Relaxed structures from a DFT study of the aqueous cleavage of the Si-O bond of Si(OSiH3)(OH)2-OSiH3 (a cluster model of SiO2) by H3PO4; 6 further explicit waters

They can include metastable forms and fragments. Learned potentials proposed many of the starting structures.

The reactants' complex (23 H, 14 O, 1 P and 3 Si atoms, singlet), relaxed in B3LYP-D4 in a continuum of water:
41
pbc="F F F"
O -1.043 -0.161 1.337
Si -1.655 -1.506 0.63
O -3.212 -1.28 0.271
O -0.772 -1.835 -0.72
Si -0.972 -1.967 -2.365
O -1.509 -2.772 1.626
Si -0.681 -4.113 2.112
O 0.052 3.655 -1.631
P -0.615 2.268 -1.344
O -0.595 2.16 0.237
O 0.285 1.12 -1.906
O -1.975 2.206 -1.936
O 1.361 -0.333 2.372
O 2.525 0.556 -0.813
O 1.977 2.31 1.408
O -4.033 1.057 -0.611
O 2.481 3.967 -0.806
O 1.936 -1.939 0.164
H -0.143 -0.236 1.794
H -3.528 -0.384 -0.056
H -1.9 -0.926 -2.856
H -1.528 -3.307 -2.672
H 0.362 -1.827 -2.985
H -1.643 -5.034 2.758
H 0.368 -3.718 3.082
H -0.055 -4.77 0.94
H 1.022 3.774 -1.332
H -0.846 1.26 0.623
H 1.187 0.923 -1.448
H 1.734 -0.959 1.714
H 1.713 0.544 2.111
H 2.424 -0.371 -0.488
H 2.581 1.101 -0.006
H 2.125 2.841 2.206
H 1.029 2.416 1.179
H -3.284 1.501 -1.088
H -4.252 1.651 0.124
H 2.487 3.406 0.004
H 3.118 3.551 -1.408
H 2.425 -2.76 0.003
H 1.047 -2.067 -0.226

The products' complex (23 H, 14 O, 1 P and 3 Si atoms, singlet), relaxed in B3LYP-D4 in a continuum of water:
41
pbc="F F F"
O 1.39 -0.758 -1.595
Si -0.148 -0.58 -1.079
O -1.089 -1.769 -1.656
O -0.779 0.851 -1.528
Si -0.93 1.843 -2.859
O 2.611 1.208 -0.238
Si 2.543 2.816 -0.643
O 1.578 0.355 2.033
P 0.503 -0.702 1.978
O 1.118 -2.159 2.066
O -0.201 -0.631 0.552
O -0.584 -0.611 3.013
O -3.364 -1.626 0.111
O -0.1 -4.181 -1.155
O -1.885 2.174 0.83
O 0.345 2.814 2.262
O -2.799 0.102 1.987
O 2.267 -3.039 -0.17
H 2.004 -0.063 -1.235
H -0.777 -2.71 -1.497
H 0.402 2.041 -3.473
H -1.481 3.125 -2.376
H -1.851 1.212 -3.832
H 1.141 3.268 -0.812
H 3.261 2.946 -1.931
H 3.198 3.648 0.395
H 2.272 0.913 0.659
H 1.653 -2.472 1.279
H -1.513 1.802 0.008
H -4.168 -1.396 -0.381
H -2.664 -1.727 -0.569
H 0.779 -3.973 -0.766
H -0.588 -4.633 -0.449
H -2.485 0.973 1.514
H -1.092 2.444 1.365
H 0.156 3.005 3.193
H 0.832 1.955 2.269
H -1.944 -0.241 2.456
H -3.024 -0.564 1.253
H 2.239 -2.282 -0.793
H 3.175 -3.377 -0.187

An intermediate (23 H, 14 O, 1 P and 3 Si atoms, singlet), relaxed in B3LYP-D4 in a continuum of water:
41
pbc="F F F"
O -0.627 -1.769 1.312
Si -1.411 -0.276 1.193
O -1.473 0.806 2.459
O -2.933 -0.974 1.643
Si -3.956 -0.85 2.907
O -1.978 0.186 -0.318
Si -3.543 0.276 -0.854
O 2.518 1.379 0.277
P 1.048 1.614 0.443
O 0.717 2.512 1.72
O 0.44 2.446 -0.743
O 0.261 0.339 0.696
O 1.72 -2.454 0.541
O -0.452 -0.567 -2.545
O 3.47 -0.835 1.517
O 1.188 1.641 -3.108
O 3.349 0.361 -2.099
O 1.808 -1.926 -1.92
H -1.221 -2.491 1.568
H -0.752 1.452 2.526
H -3.296 -1.195 4.195
H -4.538 0.512 3.035
H -5.072 -1.807 2.688
H -4.395 1.055 0.074
H -4.134 -1.064 -1.078
H -3.481 0.987 -2.154
H -0.903 -0.277 -1.723
H 1.123 3.395 1.742
H 0.729 2.173 -1.676
H 2.407 -1.835 0.983
H 0.793 -2.171 0.866
H 0.94 -1.493 -2.145
H 0 0.237 -2.875
H 3.171 0.028 1.13
H 3.413 -0.722 2.479
H 1.299 2.293 -3.817
H 2.077 1.24 -2.94
H 3.179 0.752 -1.206
H 4.294 0.472 -2.279
H 2.466 -1.199 -2.023
H 1.757 -2.249 -0.489

An intermediate (23 H, 14 O, 1 P and 3 Si atoms, singlet), relaxed in B3LYP-D4 in a continuum of water:
41
pbc="F F F"
O 1.149 -1.579 -0.051
Si 0.989 -0.155 -0.893
O 0.509 1.21 -0.082
O 1.632 -0.015 -2.406
Si 1.066 -0.141 -3.953
O 2.814 0.299 -0.338
Si 4.045 0.719 -1.417
O -2.712 -0.08 -2.71
P -2.09 -0.258 -1.242
O -0.587 -0.613 -1.487
O -2.152 1.067 -0.494
O -2.83 -1.411 -0.624
O 3.296 0.272 2.166
O -3.159 0.979 1.846
O 0.856 1.341 2.618
O -1.123 -2.337 1.411
O -1.357 -0.23 3.117
O -4.795 -0.904 1.149
H -0.277 -2.163 0.943
H -0.467 1.364 -0.153
H -0.063 0.794 -4.178
H 0.632 -1.527 -4.244
H 2.194 0.223 -4.841
H 5.189 1.048 -0.533
H 3.67 1.91 -2.203
H 4.406 -0.421 -2.282
H -2.293 0.622 -3.237
H 0.784 2.248 2.952
H 2.476 0.708 2.512
H -4.861 -1.645 1.77
H 3.038 0.311 0.67
H -3.884 0.278 1.705
H -2.747 1.081 0.905
H 4.032 0.85 2.421
H 2 -1.741 0.38
H -1.225 -1.028 2.537
H -1.803 -2.107 0.738
H -2.414 0.504 2.418
H -0.538 0.313 3.011
H 0.733 1.403 1.637
H -4.135 -1.189 0.461

An intermediate (23 H, 14 O, 1 P and 3 Si atoms, singlet), relaxed in B3LYP-D4 in a continuum of water:
41
pbc="F F F"
O 0.415 -1.359 0.405
Si 0.571 -0.301 -0.847
O 0.161 1.291 -0.627
O 1.383 -0.764 -2.207
Si 0.988 -1.365 -3.693
O 2.341 0.188 -0.224
Si 3.767 -0.116 -1.084
O -3.029 -0.582 -3.02
P -2.442 -0.259 -1.585
O -0.994 -0.792 -1.532
O -2.508 1.22 -1.374
O -3.303 -1.105 -0.596
O 2.505 1.053 2.193
O -3.596 2.248 0.91
O 0.147 2.23 2.01
O -2.056 -1.55 1.555
O -2.178 0.896 2.767
O 2.203 -1.697 2.402
H -1.13 -1.557 1.205
H -0.76 1.51 -0.892
H 0.102 -0.428 -4.421
H 0.329 -2.687 -3.573
H 2.263 -1.515 -4.432
H 4.83 0.36 -0.167
H 3.802 0.666 -2.333
H 3.933 -1.561 -1.327
H -3.064 -1.526 -3.254
H 0.122 1.986 1.058
H 1.636 1.544 2.28
H 2.453 -0.755 2.515
H 2.438 0.582 0.717
H -3.249 1.875 0.062
H -4.549 2.072 0.892
H 3.212 1.683 2.399
H 1.141 -1.476 1.072
H -2.117 -0.71 2.076
H -2.832 -1.306 0.318
H -2.555 0.996 3.654
H -2.779 1.399 2.154
H -0.625 1.757 2.397
H 3.023 -2.146 2.145

The products' complex (23 H, 14 O, 1 P and 3 Si atoms, singlet), relaxed in B3LYP-D4 in a continuum of water:
41
pbc="F F F"
O 1.229 2.072 -0.345
Si 0.98 0.817 0.636
O 2.337 0.03 1.095
O 0.278 1.309 1.996
Si -0.557 2.385 2.921
O -2.394 1.91 -0.736
Si -3.353 1.113 0.343
O 0.844 -2.652 -0.073
P -0.345 -1.744 -0.547
O 0.007 -0.265 -0.148
O -1.556 -2.181 0.319
O -0.633 -1.818 -2.005
O 1.509 -1.77 3.115
O -1.466 0.608 -2.921
O 3.111 -1.647 -0.905
O 1.02 1.671 -2.959
O -1.187 -1.846 2.804
O 1.907 -0.965 -3.188
H 1.183 1.963 -1.337
H 2.797 -0.512 0.407
H -1.44 3.215 2.069
H -1.367 1.62 3.895
H 0.407 3.253 3.637
H -4.326 2.094 0.882
H -4.078 -0.002 -0.319
H -2.574 0.561 1.477
H 1.764 -2.389 -0.398
H 3.924 -2.161 -1.019
H -2.053 1.414 -1.524
H -0.205 -1.781 2.949
H 1.79 -1.439 3.982
H -1.233 -0.323 -2.678
H -2.071 0.553 -3.676
H 2.803 -1.364 -1.815
H 1.733 0.003 -3.184
H 1.175 2.405 -3.572
H 0.074 1.399 -3.076
H -1.431 -2.054 1.344
H -1.543 -0.976 3.045
H 1.908 -1.153 2.464
H 1.038 -1.351 -2.956
